Compound & Symmetry & System & Theory & Remark & Result \\
\hline
third intermediate in the aqueous cleavage of the Si-N bond of Si(NH2)F2-NHSiH3 (a cluster model of silicon nitride) by HF with H3O⁺ & - & 3 further explicit waters, etchant at 1 mol/L, its parts already together, associative path; at this point: adduct & B3LYP-D4/C-PCM & - & length of the Si–N bond to the leaving group 1.928 Å; internuclear separation R(Si–O) of the new bond 1.629 Å; ∠(new bond, bond to LG) 89 degrees \\
Mo substitution for Ti at the (011) TB of C54 TiSi$_{2}$ & - & most stable site, one solute atom per 1.13 nm², with a the shortest axis and c the longest & r2SCAN & - & solute-to-nearest-Si distance for the Mo solute 2.49 Å; solute-to-nearest-Ti distance for the Mo solute 3.19 Å; q$_{Bader}$ of the Mo solute 0.21 e; Voronoi volume of the Mo solute 14.0 Å3 \\
one Ga atom on free-standing monolayer h-BN with a 21.8° tilt boundary of pentagons and heptagons, with B-B bonds & - & - & rev-vdW-DF2 on r2SCAN+rVV10 geometries & the same calculation in r2SCAN+rVV10 missed its lab check & E$_{bind}$ at the most favourable binding site, free-atom reference, positive when bound 1.02 eV; transition-state energy for penetration relative to the free atom 3.74 eV; energy at the global minimum site vs. adatom on the pristine sheet -0.71 eV; saddle-point energy for permeation through the sheet, relative to an adatom on the pristine sheet 4.05 eV \\
TaN(001)–amorphous Al$_{2}$O$_{3}$–TaN(001) junction with O added at an areal density of 4.8 nm⁻² & - & N atom (bonded to 5 Ta at 2.17 to 2.32 Å; in the electrode's outer plane) in a stack & PBEsol ΔSCF on r2SCAN geometries & atoms' shifts narrowly missed their lab check; one small model of the interface; the stack has a lower, rebuilt form & binding energy of the nitrogen 1s core level from the Fermi energy, calibrated using one experimental line 397.74 eV; E$_{B}$(N 1s) − mean E$_{B}$(N 1s, electrode interior) -0.69 eV; N 1s BE shift due to initial-state effects, relative to the average BE inside the electrode -0.66 eV; N 1s ΔBE (screening contribution, vs. electrode-interior average) -0.03 eV \\
the gas-phase dissociative ionization e⁻ + SiH2(OEt)2 → SiH(OEt)2⁺ + H + 2 e⁻ & - & - & PBE0-D3(BJ)//ωB97X-D3(BJ) & not checked against measurements & 0 K thermochemical threshold energy 10.06 eV \\
the reaction CH3CH2CH3* → CH3CH2CH2* + H* on Mo/Si-terminated tetragonal MoSi2(110) & - & - & rev-vdW-DF2 & - & TS C···H distance (bond cleavage) 1.75 Å; rigid-slab imaginary frequency at the first-order saddle point, given as a positive number 688 cm-1; net atomic Bader charges summed over the adsorbate in the transition state -0.49 e; zero-point energy correction to the forward activation energy -0.14 eV \\
wurtzite AlN with Gd on 16.7% of the cation sites & - & (0001) film at -3% biaxial strain, one quasi-random Al40Gd8N48 cell, uniform polarization reversal through the layered hexagonal structure & r2SCAN & not checked against measurements & switching barrier E$_{b}$ 564.4 meV per formula unit; relative energy of the reversed state (initial state = 0, dopants not redistributed) 9.4 meV per formula unit \\
aqueous-phase ligand substitution [GaCl$_{2}$(H$_{2}$O)$_{4}$]⁺ + Cl⁻ → [GaCl$_{3}$(H$_{2}$O)] + 3 H$_{2}$O & - & - & ωB97M-V/SMD//B3LYP-D4 with no outer waters & this method missed its lab check; the method's mean absolute error on like measurements is 8.1 log units & log10 of the stability constant at 25 °C 10.3; standard Gibbs free energy change for the reaction at 25 °C -58.8 kJ mol⁻¹ \\
exchange reaction ZnCl$_{2}$(g) + SiH$_{2}$Cl$_{2}$(g) → ZnHCl(g) + SiHCl$_{3}$(g) & - & - & PBE0-D3(BJ)//ωB97X-D3(BJ) & not checked against measurements & enthalpy barrier at 298 K with respect to the free reactants on the singlet potential energy surface 72.8 kJ mol⁻¹ \\
two-atom system of uncharged Rh and Pb in free space & - & different orbitals for different spins, lowest state found & scalar-relativistic CCSD(T) & unlike r2SCAN's & number of excess majority-spin electrons at a distance of 1.3 Å 1 \\
Al$_{3}$Zr intermetallic & Pm$\bar{3}$m & nitrogen interstitial defect (N$_{i}$) & RPBE & not checked against measurements & defect formation energy relative to the lowest-energy N site at the Al-rich limit where a native defect becomes spontaneous 0.33 eV; defect formation energy relative to the lowest-energy N site at the Zr-rich limit where a native defect becomes spontaneous 0.18 eV; defect formation energy relative to the lowest-energy N site, with chemical potentials halfway between their extremes 0.00 eV \\
anatase cell of 16 TiO$_{2}$ units with 1 of its titanium atoms replaced by tellurium & - & P$\bar{4}$m2, cell relaxed at zero pressure, axes as in ideal anatase with a ≤ b & LDA & not checked against measurements; functionals give different space groups & a-axis length 3.766 Å; cell length b 3.766 Å; c-axis lattice constant 9.556 Å; V/Z 33.88 Å3 \\
gaseous Al2Me6 & - & name: trimethylaluminium dimer & ωB97M-V without VV10//ωB97X-D3(BJ) & - & permanent dipole moment 0.22 D \\
α-phase Al$_{2}$O$_{3}$(0001) surface after hydroxylation, with an areal density of bridging OH of 15.3 nm⁻² & - & reaction O-H* + O-AlMe(OiPr)* → (O)2Al(OiPr)* + CH4 (later ligand exchange; following O-H* + AlMe2(OiPr) → O-AlMe(OiPr)* + CH4; the grafted Al is bonded to one O and one OH of the surface), 1.37 nm² surface cell & ωB97M-V//r2SCAN+rVV10 & not checked against measurements & ΔE to the non-interacting products (reaction energy) -0.50 eV; energy change of reaction up to the adsorbed products -0.72 eV; E$_{des}$ of the gaseous product 0.23 eV \\
reaction Rh(C2H4)2Cp(g) + 20 O3(g) → Rh(s) + 9 CO2(g) + 9/2 H2(g) + 20 O2(g) + 2 H2O(g) & - & - & RPBE//rev-vdW-DF2 & this method missed its lab check, putting depositions too far uphill & electronic energy change of the reaction, ΔE -70.00 eV; reaction free energy ΔG(T = 200 °C, p$_{i}$ = 1 bar for each gas) -79.84 eV; reaction free energy ΔG(T = 300 °C, p$_{i}$ = 1 bar for each gas) -81.81 eV; reaction free energy ΔG(T = 400 °C, p$_{i}$ = 1 bar for each gas) -83.75 eV \\
gaseous RuF(OH) & - & name: fluoro(hydroxo)ruthenium & ωB97M-V without VV10//ωB97X-D3(BJ) & - & permanent dipole moment 2.18 D \\